Relaxed structures from a DFT study of Mn on Al's site at the Al core of the 30° Shockley partial in AlAs (F-43m)

They can include metastable forms and reference structures, such as a clean host or a free molecule. Learned potentials proposed many of the starting structures, and made any amorphous part.

The defect in the dipole's cell (Al287As288Mn, net moment 6 μB), relaxed in r2SCAN:
576
Lattice="21.4726 -19.6914 0.9582 20.3661 19.6914 -0.876 0 0 16.0645" pbc="T T T"
As 12.514 9.418 -0.376
Al 14.85 10.227 -0.256
Al 28.767 10.236 -0.315
As 17.216 6.144 -0.205
As 24.184 6.134 -0.174
Al 19.54 6.953 -0.172
Al 26.493 6.951 -0.231
As 19.513 9.411 -0.188
As 26.463 9.405 -0.235
Al 21.833 10.225 -0.183
As 14.877 12.692 -0.233
Al 17.21 13.508 -0.158
Al 24.149 13.5 -0.179
As 21.943 2.858 -0.09
Al 17.285 3.689 -0.137
Al 24.251 3.678 -0.116
As 21.834 12.683 -0.149
As 17.277 15.969 -0.072
As 24.171 15.958 -0.103
Al 15.24 0.415 0.039
Al 22.068 0.401 0.033
Al 19.611 16.807 -0.047
As 12.995 -0.461 0.126
Al 26.913 -2.859 0.229
Al 13.019 -2.926 0.28
As 29.338 -6.956 0.385
As 31.687 -3.602 0.375
Al 10.746 -6.309 0.463
Al 31.662 -6.096 0.476
As 10.78 -3.897 0.469
As 8.402 -7.014 0.591
Al 6.103 -2.9 0.708
Al 34.044 -2.856 0.812
As 6.15 -0.429 0.848
Al 3.912 0.447 0.953
As 41.281 -0.422 1.059
Al 38.987 0.419 1.118
As 34.256 -0.398 1.196
As 4.237 2.886 1.204
Al 6.595 3.69 1.272
As 6.652 6.148 1.373
Al 34.577 3.77 1.465
As 34.588 6.209 1.507
Al 8.996 6.934 1.555
Al 11.344 10.258 1.609
As 11.441 2.818 1.664
As 32.257 3.042 1.661
As 13.707 6.139 1.709
Al 29.95 7.013 1.656
As 29.936 9.456 1.676
As 9.598 -0.615 1.754
Al 13.763 3.679 1.785
Al 27.706 3.695 1.829
As 20.705 6.135 1.844
As 27.658 6.151 1.773
Al 23.021 6.95 1.834
Al 16.037 6.955 1.79
As 16.023 9.416 1.765
As 22.991 9.406 1.822
Al 18.35 10.229 1.818
Al 25.305 10.22 1.782
As 25.299 12.675 1.812
As 18.456 2.864 1.894
As 25.413 2.861 1.898
Al 20.773 3.678 1.906
As 18.365 12.69 1.852
Al 20.689 13.51 1.87
Al 23.061 16.805 1.932
As 23.256 -0.419 2.045
As 30.119 -0.424 1.999
Al 25.557 0.406 2.012
As 20.741 15.969 1.954
As 16.306 -0.416 2.102
Al 11.788 0.404 2.053
Al 18.608 0.411 2.057
Al 32.263 0.673 2.11
As 18.768 -16.814 2.199
Al 21.085 -15.968 2.163
As 21.151 -13.516 2.238
Al 21.153 -6.137 2.23
As 21.074 -3.674 2.193
Al 16.444 -2.874 2.209
Al 23.395 -2.877 2.183
Al 16.536 -12.679 2.299
Al 23.482 -12.687 2.271
As 23.525 -10.261 2.322
As 16.516 -10.229 2.34
Al 18.841 -9.433 2.264
Al 25.811 -9.448 2.345
As 18.832 -6.967 2.266
As 25.81 -6.975 2.293
Al 14.187 -6.168 2.348
As 14.142 -3.707 2.307
As 28.105 -3.688 2.278
Al 30.431 -2.86 2.328
Al 28.13 -6.157 2.368
Al 9.566 -3.016 2.394
As 30.496 -10.279 2.469
Al 11.894 -9.449 2.462
As 11.882 -7.002 2.495
As 32.839 -6.951 2.514
Al 7.241 -6.206 2.611
Al 35.182 -6.17 2.723
As 7.255 -3.756 2.665
Al 7.501 0.416 2.734
As 35.242 -3.705 2.806
Al 37.598 -2.892 2.902
As 2.843 -0.424 2.971
Al 0.553 0.424 3.028
As 37.823 -0.435 3.105
Al 35.546 0.406 3.18
As 7.82 2.824 3.265
As 35.684 2.872 3.434
Al 33.435 7.003 3.536
Al 10.188 3.591 3.606
As 10.183 6.075 3.591
As 12.515 9.415 3.641
Al 31.106 3.842 3.678
As 31.101 6.265 3.663
Al 12.51 6.938 3.695
Al 28.777 10.247 3.699
As 14.944 2.857 3.833
As 28.864 2.875 3.835
As 17.211 6.135 3.813
As 24.188 6.138 3.841
Al 19.536 6.95 3.846
Al 26.495 6.964 3.785
As 19.515 9.409 3.828
As 26.468 9.418 3.781
Al 14.847 10.232 3.762
Al 21.836 10.227 3.834
As 14.869 12.7 3.787
Al 24.164 13.509 3.837
As 21.944 2.86 3.924
Al 17.275 3.677 3.884
Al 24.248 3.681 3.899
As 21.847 12.688 3.867
Al 17.203 13.509 3.862
As 24.219 15.973 3.91
Al 22.091 0.404 4.04
Al 28.957 0.41 3.998
As 17.26 15.97 3.954
Al 19.592 16.804 3.973
As 19.792 -0.41 4.061
As 26.68 -0.428 4.057
Al 15.085 0.408 4.077
As 22.225 -16.81 4.166
Al 17.627 -15.977 4.222
Al 24.561 -15.989 4.186
As 17.609 -3.697 4.215
As 24.573 -3.701 4.216
Al 19.913 -2.866 4.186
As 12.748 -0.429 4.19
As 17.676 -13.519 4.294
As 24.635 -13.542 4.274
Al 19.997 -12.692 4.252
Al 26.96 -12.71 4.334
As 20.008 -10.236 4.281
Al 22.348 -9.442 4.279
As 15.357 -6.973 4.342
As 22.304 -6.973 4.259
Al 17.673 -6.157 4.269
Al 24.626 -6.166 4.285
Al 12.96 -2.884 4.299
Al 26.892 -2.881 4.252
As 13.061 -10.25 4.443
As 27.015 -10.246 4.358
Al 15.369 -9.427 4.353
As 29.342 -6.954 4.401
As 31.702 -3.611 4.396
Al 29.338 -9.435 4.461
Al 10.691 -6.148 4.487
Al 31.67 -6.105 4.494
As 10.646 -3.658 4.499
As 8.395 -6.993 4.607
Al 6.177 -2.901 4.72
Al 34.07 -2.877 4.812
As 6.44 -0.437 4.814
Al 4.098 0.408 4.943
As 41.212 -0.424 5.088
Al 32.234 0.674 5.081
As 34.378 -0.435 5.183
Al 38.922 0.422 5.156
As 4.273 2.859 5.218
Al 6.618 3.674 5.273
As 6.668 6.136 5.379
Al 34.586 3.767 5.465
As 34.593 6.208 5.526
As 32.275 3.023 5.643
Al 9.006 6.931 5.566
Al 11.352 10.26 5.629
As 11.398 2.788 5.705
As 13.696 6.12 5.729
Al 29.942 7.021 5.691
As 29.931 9.462 5.697
Al 13.741 3.654 5.811
Al 27.693 3.699 5.834
As 27.652 6.154 5.788
Al 16.03 6.946 5.806
Al 23.022 6.948 5.85
As 16.02 9.409 5.778
As 22.99 9.404 5.838
Al 18.349 10.225 5.833
Al 25.303 10.216 5.8
As 25.293 12.669 5.834
As 18.461 2.866 5.909
As 25.402 2.859 5.914
Al 20.777 3.677 5.923
As 20.707 6.134 5.86
As 18.367 12.686 5.864
Al 20.69 13.508 5.881
Al 23.066 16.807 5.934
As 30.23 -0.387 5.987
Al 18.621 0.412 6.043
Al 25.519 0.402 6.048
As 20.746 15.968 5.96
As 16.326 -0.422 6.056
As 23.228 -0.428 6.072
As 18.751 -16.811 6.22
Al 21.074 -15.976 6.183
As 21.074 -3.696 6.205
Al 16.442 -2.879 6.209
Al 23.39 -2.885 6.205
As 21.143 -13.52 6.259
Al 16.541 -12.68 6.318
Al 23.47 -12.698 6.271
As 23.493 -10.24 6.31
Al 18.856 -9.423 6.294
Al 25.822 -9.433 6.345
As 18.823 -6.964 6.288
As 25.817 -6.966 6.314
Al 14.189 -6.171 6.348
Al 21.144 -6.157 6.262
As 14.141 -3.714 6.285
As 28.116 -3.677 6.293
Al 30.445 -2.834 6.337
Al 11.659 0.39 6.272
As 16.534 -10.228 6.351
Al 11.89 -9.453 6.449
As 11.883 -7.007 6.442
Al 28.144 -6.148 6.386
As 30.508 -10.282 6.488
As 32.839 -6.951 6.536
Al 7.236 -6.219 6.64
Al 9.538 -3.013 6.632
Al 35.177 -6.157 6.747
As 7.233 -3.774 6.721
As 35.223 -3.687 6.845
Al 37.579 -2.878 6.927
As 2.868 -0.42 6.915
Al 0.572 0.424 6.995
Al 7.37 0.438 6.958
As 37.739 -0.415 7.147
As 9.542 -0.607 7.255
Al 35.442 0.452 7.275
As 7.785 2.856 7.303
As 35.66 2.901 7.465
Al 10.168 3.608 7.637
As 10.178 6.086 7.611
Al 33.429 7.01 7.554
Al 31.104 3.767 7.683
As 31.112 6.213 7.667
Al 12.51 6.941 7.712
As 12.521 9.417 7.658
Al 28.763 10.236 7.719
As 14.966 2.859 7.846
As 28.844 2.887 7.839
As 17.216 6.145 7.829
Al 26.491 6.95 7.808
As 19.513 9.411 7.845
As 26.46 9.405 7.799
Al 14.853 10.232 7.776
As 14.876 12.698 7.798
As 21.942 2.854 7.944
Al 17.284 3.69 7.897
Al 24.249 3.675 7.922
As 24.182 6.132 7.86
Al 19.541 6.953 7.862
Al 21.833 10.224 7.851
As 21.835 12.683 7.884
Al 17.209 13.512 7.873
Al 24.149 13.499 7.855
As 24.171 15.956 7.93
As 26.716 -0.419 8.046
Al 29.003 0.442 7.959
As 17.273 15.973 7.959
Al 19.608 16.809 7.984
As 19.757 -0.418 8.082
Al 15.24 0.416 8.073
Al 22.065 0.397 8.068
As 22.232 -16.811 8.175
Al 17.613 -15.978 8.247
Al 24.566 -15.985 8.183
As 17.59 -3.692 8.232
As 24.579 -3.697 8.232
Al 19.903 -2.876 8.2
As 12.995 -0.46 8.159
As 17.673 -13.519 8.315
As 24.633 -13.529 8.273
Al 19.994 -12.698 8.278
Al 26.968 -12.721 8.34
As 20.004 -10.24 8.306
Al 22.33 -9.43 8.306
As 22.308 -6.967 8.284
Al 17.658 -6.152 8.296
Al 24.632 -6.161 8.309
Al 13.017 -2.924 8.312
Al 26.899 -2.873 8.267
As 27.001 -10.254 8.363
Al 15.37 -9.423 8.367
As 15.34 -6.966 8.36
As 29.34 -6.958 8.42
As 31.69 -3.606 8.414
As 13.049 -10.228 8.455
Al 29.331 -9.438 8.469
Al 10.745 -6.308 8.496
Al 31.666 -6.096 8.511
As 10.779 -3.897 8.502
As 8.401 -7.015 8.624
Al 6.104 -2.903 8.741
Al 34.044 -2.822 8.852
As 6.152 -0.432 8.88
Al 3.913 0.44 8.984
As 41.265 -0.419 9.084
Al 38.964 0.418 9.144
As 34.202 -0.373 9.233
As 4.242 2.877 9.234
Al 6.599 3.686 9.303
As 6.659 6.144 9.405
Al 34.545 3.76 9.505
As 34.587 6.205 9.541
Al 9.002 6.932 9.587
Al 11.351 10.261 9.641
As 11.442 2.818 9.698
As 32.238 3.021 9.669
As 13.708 6.139 9.743
Al 29.951 7.008 9.692
As 29.934 9.452 9.706
As 9.598 -0.615 9.787
Al 13.764 3.68 9.818
As 27.66 6.144 9.806
Al 16.038 6.957 9.823
As 16.023 9.418 9.797
Al 25.305 10.219 9.817
As 25.299 12.675 9.846
As 18.456 2.865 9.926
As 25.417 2.856 9.933
Al 20.775 3.677 9.941
Al 27.715 3.686 9.874
As 20.706 6.134 9.877
Al 23.022 6.948 9.869
As 22.991 9.406 9.855
Al 18.35 10.231 9.851
As 18.364 12.692 9.884
Al 20.687 13.511 9.901
As 30.081 -0.433 9.974
As 20.739 15.971 9.985
Al 23.059 16.806 9.964
As 16.307 -0.415 10.135
As 23.253 -0.425 10.079
Al 11.788 0.404 10.087
Al 18.61 0.412 10.089
Al 25.554 0.399 10.052
As 18.758 -16.814 10.232
Al 21.078 -15.98 10.197
As 21.077 -3.694 10.216
Al 16.442 -2.874 10.244
Al 23.394 -2.883 10.223
As 21.145 -13.523 10.278
Al 16.534 -12.683 10.339
Al 23.473 -12.707 10.288
As 23.491 -10.248 10.305
Al 18.854 -9.423 10.326
As 18.824 -6.965 10.302
As 25.808 -6.976 10.334
Al 21.145 -6.156 10.292
As 14.14 -3.706 10.339
As 28.094 -3.696 10.312
Al 30.412 -2.842 10.348
Al 32.213 0.669 10.33
As 16.532 -10.23 10.362
Al 25.819 -9.44 10.361
Al 14.185 -6.166 10.382
Al 28.133 -6.159 10.404
Al 9.566 -3.016 10.428
As 30.507 -10.281 10.499
Al 11.89 -9.45 10.492
As 11.881 -7.002 10.527
As 32.84 -6.948 10.549
Al 7.241 -6.207 10.645
As 7.255 -3.757 10.7
Al 35.182 -6.16 10.755
As 35.24 -3.697 10.838
Al 7.501 0.415 10.767
Al 37.594 -2.884 10.933
As 2.837 -0.423 11
As 37.815 -0.429 11.134
Al 0.545 0.425 11.055
Al 35.519 0.382 11.224
As 7.82 2.823 11.299
As 35.666 2.86 11.467
Al 10.188 3.592 11.639
As 10.182 6.075 11.625
Al 33.432 7.002 11.569
Al 31.139 3.827 11.712
As 31.102 6.257 11.695
Al 12.51 6.939 11.728
As 12.515 9.416 11.675
Al 28.779 10.243 11.732
As 17.211 6.136 11.845
Al 26.5 6.96 11.819
As 26.47 9.415 11.813
Al 14.847 10.233 11.794
As 14.869 12.7 11.817
As 14.944 2.857 11.866
As 28.888 2.859 11.866
Al 17.275 3.677 11.916
Al 24.255 3.678 11.934
As 24.191 6.136 11.874
Al 19.536 6.95 11.878
As 19.515 9.41 11.86
Al 21.835 10.228 11.866
As 21.846 12.69 11.898
Al 17.202 13.511 11.894
Al 24.163 13.511 11.869
As 24.217 15.975 11.943
Al 28.988 0.382 12.02
As 21.949 2.859 11.957
As 17.259 15.972 11.984
Al 19.591 16.806 12.005
As 19.797 -0.411 12.089
As 26.691 -0.426 12.092
Al 15.086 0.408 12.11
Al 22.099 0.403 12.078
As 22.222 -16.81 12.199
Al 24.558 -15.988 12.204
As 17.609 -3.697 12.246
Al 19.914 -2.866 12.212
As 12.748 -0.429 12.223
Al 17.605 -15.984 12.257
As 17.672 -13.523 12.33
As 24.634 -13.54 12.29
Al 19.993 -12.695 12.3
As 20.006 -10.238 12.33
Al 22.345 -9.443 12.329
As 22.302 -6.973 12.308
Al 17.672 -6.157 12.319
Al 24.624 -6.166 12.334
As 24.572 -3.702 12.252
Al 12.96 -2.884 12.334
Al 26.889 -2.878 12.287
Al 26.96 -12.708 12.359
As 27.015 -10.244 12.373
Al 15.368 -9.427 12.378
As 15.357 -6.973 12.372
As 29.344 -6.951 12.435
As 31.705 -3.592 12.418
As 13.06 -10.25 12.467
Al 29.338 -9.431 12.48
Al 10.691 -6.149 12.52
Al 31.669 -6.086 12.522
As 10.646 -3.658 12.532
As 8.396 -6.995 12.64
Al 6.175 -2.898 12.752
As 6.434 -0.434 12.846
Al 34.081 -2.856 12.85
Al 32.28 0.667 12.928
Al 4.093 0.416 12.972
As 41.215 -0.423 13.119
Al 38.924 0.42 13.182
As 4.266 2.869 13.245
As 34.421 -0.444 13.266
Al 6.612 3.68 13.303
As 6.662 6.142 13.411
Al 34.57 3.765 13.498
As 34.593 6.207 13.557
Al 9 6.935 13.596
As 11.397 2.789 13.739
As 32.284 2.997 13.689
Al 29.95 7.015 13.722
As 29.936 9.457 13.73
Al 11.344 10.263 13.658
Al 13.74 3.654 13.844
As 13.695 6.12 13.762
As 27.659 6.148 13.821
Al 16.029 6.945 13.838
As 16.019 9.408 13.811
Al 25.304 10.216 13.831
As 18.462 2.864 13.939
As 25.416 2.86 13.948
Al 27.714 3.69 13.856
As 20.708 6.135 13.891
Al 23.023 6.948 13.88
As 22.99 9.405 13.87
Al 18.348 10.225 13.865
As 18.366 12.686 13.896
As 25.294 12.67 13.866
Al 20.69 13.51 13.913
As 30.286 -0.364 14.019
Al 20.778 3.678 13.953
As 20.746 15.97 13.991
Al 23.065 16.811 13.966
As 16.327 -0.422 14.088
As 23.245 -0.42 14.111
Al 18.624 0.41 14.073
Al 25.543 0.404 14.085
As 18.749 -16.813 14.249
Al 21.069 -15.968 14.215
As 21.072 -3.675 14.228
Al 16.445 -2.88 14.243
Al 23.392 -2.878 14.244
As 21.145 -13.516 14.299
Al 23.475 -12.68 14.288
As 23.517 -10.256 14.294
As 18.831 -6.966 14.323
Al 21.151 -6.135 14.322
As 14.144 -3.715 14.317
As 28.123 -3.673 14.321
Al 11.658 0.39 14.305
Al 16.537 -12.679 14.355
As 16.517 -10.227 14.373
Al 18.842 -9.433 14.356
Al 25.807 -9.442 14.361
As 25.814 -6.968 14.353
Al 14.191 -6.173 14.382
Al 28.136 -6.144 14.417
Al 30.444 -2.803 14.353
As 30.498 -10.279 14.517
Al 11.893 -9.453 14.478
As 11.884 -7.007 14.474
As 32.836 -6.946 14.564
Al 7.236 -6.218 14.671
Al 9.538 -3.012 14.664
Al 35.178 -6.164 14.781
As 7.232 -3.772 14.753
As 35.23 -3.699 14.876
As 2.869 -0.416 14.948
Al 37.583 -2.879 14.961
Al 0.574 0.428 15.027
Al 7.367 0.442 14.989
As 37.777 -0.42 15.194
As 9.54 -0.606 15.286
Al 35.488 0.446 15.289
As 7.78 2.86 15.335
As 35.665 2.894 15.492
As 10.173 6.088 15.642
Al 33.431 7.013 15.58
Al 10.164 3.61 15.668
Al 31.124 3.763 15.696
As 31.118 6.21 15.707
Al 12.505 6.942 15.743
As 14.966 2.859 15.878
As 28.861 2.893 15.878
Al 29.054 0.45 15.977
As 19.759 -0.412 16.114
As 26.759 -0.404 16.091
As 22.231 -16.807 16.205
Al 24.562 -15.97 16.215
Al 19.906 -2.87 16.232
Al 17.612 -15.985 16.278
As 17.664 -13.536 16.347
As 24.625 -13.518 16.304
Al 19.973 -12.68 16.311
As 19.96 -10.256 16.34
Mn 22.329 -9.424 16.342
As 22.311 -6.913 16.312
Al 17.665 -6.155 16.328
Al 24.612 -6.14 16.339
As 17.594 -3.691 16.265
As 24.599 -3.675 16.264
Al 26.957 -12.712 16.372
As 26.99 -10.247 16.393
Al 15.368 -9.424 16.399
As 15.343 -6.966 16.393
As 13.047 -10.227 16.488
Al 29.318 -9.437 16.5
